{"formula": "Re2ZnN4", "sg": "P6_3/mmc", "xc": "HSE06 hybrid DFT", "calculated bandgap energy [eV]": 0.99}
{"formula": "SrBiGeOHSe3", "sg": "C2/m", "xc": "HSE06 hybrid DFT", "calculated smallest direct gap [eV]": 1.36}
{"formula": "Y2Ni4Ga3", "sg": "Cmce", "case": "(130) surface, no spin", "xc": "r2SCAN meta-GGA", "surface energy σ [J/m^2]": 1.47}
{"formula": "silicon ditelluride (SiTe2)", "sg": "P2_1/c", "xc": "r2SCAN+rVV10", "calculated bandgap energy [eV]": 1.35}
{"formula": "Hf3Zr3W4N6S8Br4F2", "sg": "R3", "xc": "r2SCAN meta-GGA", "net magnetic moment μ [μ_B/atom]": 0.00}
{"formula": "Mo26Sb", "sg": "Im-3m", "xc": "DFT-LDA", "incompressibility [GPa]": 284}
{"formula": "ThPd2Se2", "sg": "P-3m1", "xc": "r2SCAN meta-GGA", "ρ [g/cm³]": 9.08, "signed distance to the hull of all other phases (positive above) [meV/atom]": 147, "cohesive energy of the solid [eV atom⁻¹]": 4.93}
{"formula": "Al6Na8Si6O24S", "sg": "P23", "xc": "r2SCAN meta-GGA", "net magnetic moment μ [μ_B/atom]": 0.00}
{"formula": "MgY2GeO6", "sg": "Pmc2_1", "xc": "HSE06 hybrid DFT", "calculated bandgap energy [eV]": 4.36}
{"formula": "Al5BeZn5Mg4Li4NaTe20", "sg": "P1", "xc": "derived from HSE06, and from the study of doping limits (r2SCAN, against HSE06's band edges)", "doping-limit window width [eV]": 0.42}
{"formula": "Sc2SbSe", "sg": "Fd-3m", "xc": "r2SCAN meta-GGA", "ΔH_f [eV atom⁻¹]": -1.46}
{"formula": "CrTiB2O6", "sg": "R-3", "xc": "r2SCAN+U", "shear modulus [GPa]": 103, "Young's modulus of elasticity [GPa]": 263}
{"formula": "SnRa3Si3Se", "sg": "Pnma", "xc": "HSE06 hybrid DFT", "calculated bandgap energy [eV]": 1.36}
{"formula": "Mn4GeSe8", "sg": "F-43m", "xc": "r2SCAN meta-GGA", "maximum local moment m_max [μB]": 3.81, "μ_0M_s [T]": 0.60, "abs(P(E_F)) [%]": 66, "ferromagnetic stabilization energy relative to the lowest competing magnetic order [meV per magnetic atom]": 35}
{"formula": "CoFe3As8(120)", "sg": "P2/m", "case": "slab: large", "xc": "RPBE", "DFT (RPBE) adsorption energy for H* [eV]": -0.07, "DFT (RPBE) adsorption energy for Cl* [eV]": -0.37, "RPBE adsorption energy of H relative to that of Cl [eV]": 0.31}
{"formula": "Nb7O8", "sg": "Cmmm", "xc": "r2SCAN meta-GGA", "volume per atom [Å^3/atom]": 12.4}